Simulation summary

* ordered Al0.75Ga0.25As in No. 215: HSE06 (remark: doubtful: it includes the strain energy of another functional's geometry) ΔH_mix relative to GaAs (F-43m) and AlAs (F-43m) 1.954 meV/atom